Simulation summary

At the DFT (PBEsol) level, cubic calcium zirconate [Pm-3m, cubic] (at 1.5 gigapascals) shows a conduction-band effective mass of 0.50 m₀.

At the DFT-LDA level, ordered Ge0.25Si0.75O2 [Cmmm, orthorhombic] shows a conduction-band effective mass of 0.49 m₀.